Calculated properties

NH2-terminated AlN(0001) with NH3 replacing NH2 on one in four of the top Al atoms, Al atom (bonded to 2 C and Cl, and to N of the surface) of intact adsorbed AlMe2Cl, at a coverage of 1.00/nm²
functional: r2SCAN ΔSCF on r2SCAN+rVV10 geometries
remark: its lab check passed, but had no case like this; the slab has an unscreened polarization field
final-state contribution to the Al 2p3/2 core-level shift relative to the substrate peak: 0.46 eV